Calculated properties

Crystal, Case, Functional, Remark, Result
gas-phase oxidative addition Rh(EtCp) + NH3 → RhH(EtCp)(NH2), -, PW6B95-D3(BJ)//ωB97X-D3(BJ), the same calculation in ωB97M-V missed its lab check on activation energies, "activation enthalpy at 298 K (from separated reactants, singlet path) 22.2 kJ/mol"
gas-phase reaction SiCl3(CH2CH2CH3) + Si(OH)(OSiH3)3 → SiCl2(OH)(CH2CH2CH3) + SiCl(OSiH3)3, second reactant: a molecular model of a lone silanol; surface modeled: silica, PW6B95-D3(BJ)//ωB97X-D3(BJ), "not checked against measurements; part of the path wasn't followed, so the barrier may be higher; a lower saddle may exist", "activation enthalpy at 298 K (from separated reactants, singlet path) 67.8 kJ/mol"
gas-phase reaction Ru(tmm)(CO)2 + Si(OH)(NH2)3 → RuH(OSi(NH2)3)(tmm)(CO)2, second reactant: a molecular model of a silanol on nitride; surface modeled: silicon nitride; tmm: trimethylenemethane, PW6B95-D3(BJ)//ωB97X-D3(BJ), not checked against measurements; the saddle lies below the product, "activation enthalpy at 298 K (from separated reactants, singlet path) 91.6 kJ/mol"
gas-phase reaction SeEt2 → SeHEt + C2H4, -, ωB97M(2)//PBE0-D3(BJ), not checked against measurements, activation enthalpy at 298 K (one step) 265.1 kJ/mol
the gas-phase oxygen transfer WOCl4 + CO → WCl4 + CO2, -, ωB97M-V//ωB97X-D3(BJ), "this method missed its lab check on activation energies; part of the path wasn't followed, so the barrier may be higher; a far lower saddle may exist; strong spin-orbit coupling is left out", "activation enthalpy at 298 K (from separated reactants, singlet path) 166.5 kJ/mol"
gas-phase reaction Si(CH3)2(N(CH3)2)2 + Si(NH2)4 → Si(CH3)2(N(CH3)2)(NHSi(NH2)3) + HN(CH3)2, second reactant: a molecular model of an amino group; surface modeled: silicon nitride, ωB97M-V//ωB97X-D3(BJ), not checked against measurements, "activation enthalpy at 298 K (from separated reactants, singlet path) 130.6 kJ/mol"
the gas-phase oxidative addition IrCp(CO) + H2O → IrHCp(OH)(CO), -, CCSD(T)//ωB97X-D3(BJ), "the same calculation in ωB97M-V missed its lab check on activation energies; strong spin-orbit coupling is left out; its basis overbinds saddles with such heavy atoms, so the barrier is probably too low", "activation enthalpy at 298 K (from separated reactants, singlet path) -42.1 kJ/mol"
gas-phase reaction TiCl3(OEt) → TiCl3(OH) + C2H4, -, PBE0-D3(BJ), not checked against measurements, activation enthalpy at 298 K (one step) 234.0 kJ/mol; activation entropy at 298 K and 1 bar (one step) 5 J/(mol K)
the gas-phase reaction SiH3(NMe2) + HF → SiH3F + HNMe2, -, CCSD(T)//PBE0-D3(BJ), not checked against measurements; the barrier from the reactants' complex may be much higher, "activation enthalpy at 298 K (one step, from separated reactants) 10.5 kJ/mol"
gas-phase reaction Co(MeCp)2 + H2 → Co(MeCp)H + MeCpH, -, ωB97M-V//PBE0-D3(BJ), not checked against measurements; a ground state's spin is unsure; the products need a change of spin; oxidative addition wasn't searched, "activation enthalpy at 298 K (one step, from separated reactants) 152.7 kJ/mol; Gibbs energy of activation at 298 K and 1 bar (one step, from separated reactants) 184 kJ/mol; Gibbs energy of activation at 500 K and 1 bar (one step, from separated reactants) 208 kJ/mol; Gibbs energy of activation at 700 K and 1 bar (one step, from separated reactants) 233 kJ/mol"
the gas-phase oxidative addition Rh(acac) + CH4 → RhH(acac)(CH3), acac: acetylacetonate, PBE0-D3(BJ)//ωB97X-D3(BJ), the same calculation in ωB97M-V missed its lab check on activation energies; a ground state's spin is unsure, "activation enthalpy at 298 K (from separated reactants, singlet path) -25.6 kJ/mol"
gas-phase reaction Ti(OMe)3(OiPr) → TiH(OMe)3 + Me2CO, -, ωB97M-V//PBE0-D3(BJ), not checked against measurements; the saddle lies below the separated products, activation enthalpy at 298 K (one step) 179.9 kJ/mol; Gibbs energy of activation at 298 K and 1 bar (one step) 187 kJ/mol; Gibbs energy of activation at 500 K and 1 bar (one step) 187 kJ/mol; Gibbs energy of activation at 700 K and 1 bar (one step) 187 kJ/mol
gas-phase reaction V(OMe)4 → VH(OMe)3 + HCHO, -, PBE0-D3(BJ), not checked against measurements; the saddle lies below the separated products, activation enthalpy at 298 K (one step) 226.0 kJ/mol; activation entropy at 298 K and 1 bar (one step) -3 J/(mol K)
gas-phase reaction Sn(tBu)(NMe2)3 + H2O → Sn(tBu)(NMe2)2(OH) + HNMe2, -, r2SCAN-D4//PBE0-D3(BJ), not checked against measurements; the reactants first form a complex; the barrier from the reactants' complex may be much higher, "activation enthalpy at 298 K (one step, from separated reactants) -21.8 kJ/mol"
gas-phase reaction ZnH(vinyl) → Zn + C2H4, -, PBE0-D3(BJ), not checked against measurements, activation enthalpy at 298 K (one step) 300.7 kJ/mol; activation entropy at 298 K and 1 bar (one step) 9 J/(mol K)
the gas-phase reaction Al(CH3CH(CH3)O)(CH3)2 + Si(OH)2(OSiH3)2 → Al(OSi(OH)(OSiH3)2)(CH3CH(CH3)O)(CH3) + CH4, second reactant: a molecular model of a geminal silanol; surface modeled: silica, r2SCAN-D4//ωB97X-D3(BJ), not checked against measurements, "activation enthalpy at 298 K (from separated reactants, singlet path) -60.5 kJ/mol"
gas-phase reaction SiHMe(OEt)2 → SiH2Me(OEt) + MeCHO, -, ωB97M(2)//PBE0-D3(BJ), not checked against measurements, activation enthalpy at 298 K (one step) 279.6 kJ/mol
the gas-phase reaction cyclo[CH(SiH3)CHCHCHCH] → cyclo[C(SiH2)CHCHCHCH] + H2, -, RPBE//PBE0-D3(BJ), the same calculation in ωB97M-V missed its lab check on main-group barriers, activation enthalpy at 298 K (one step) 270.6 kJ/mol
gas-phase ligand exchange Si(CH3)3(N(CH3)2) + Al(CH3)3 → Si(CH3)4 + Al(N(CH3)2)(CH3)2, -, ωB97M-V//ωB97X-D3(BJ), not checked against measurements, "activation enthalpy at 298 K (from separated reactants, singlet path) 57.5 kJ/mol"
the gas-phase reaction Ba(dmap)2 + H2O → Ba(OH)(dmap) + Hdmap, dmap: 1-dimethylamino-2-propoxo, r2SCAN-D4//PBE0-D3(BJ), not checked against measurements; the saddle lies below the separated products; the reactants first form a complex; the barrier from the reactants' complex may be much higher, "activation enthalpy at 298 K (one step, from separated reactants) -77.2 kJ/mol"
gas-phase reaction WOCl4 + NH3 → WOCl3(NH2) + HCl, -, ωB97M(2)//PBE0-D3(BJ), not checked against measurements; the barrier from the reactants' complex may be much higher, "activation enthalpy at 298 K (one step, from separated reactants) 55.4 kJ/mol"
gas-phase reaction SnI4 + NH3 → SnI3(NH2) + HI, -, PBE0-D3(BJ)//ωB97M-V, not checked against measurements; the saddle lies below the separated products; the barrier from the reactants' complex may be much higher, "activation enthalpy at 298 K (one step, from separated reactants) 75.6 kJ/mol"
gas-phase reaction La(iPrCp)3 + H2O → La(iPrCp)2(OH) + iPrCpH, -, r2SCAN-D4//PBE0-D3(BJ), not checked against measurements; the saddle lies below the separated products; the barrier from the reactants' complex may be much higher, "activation enthalpy at 298 K (one step, from separated reactants) 11.7 kJ/mol"
gas-phase reaction ReO3Me + HF → ReO3F + CH4, -, ωB97M-V//PBE0-D3(BJ), not checked against measurements; the barrier from the reactants' complex may be much higher, "activation enthalpy at 298 K (one step, from separated reactants) 139.7 kJ/mol; Gibbs energy of activation at 298 K and 1 bar (one step, from separated reactants) 182 kJ/mol; Gibbs energy of activation at 500 K and 1 bar (one step, from separated reactants) 212 kJ/mol; Gibbs energy of activation at 700 K and 1 bar (one step, from separated reactants) 242 kJ/mol"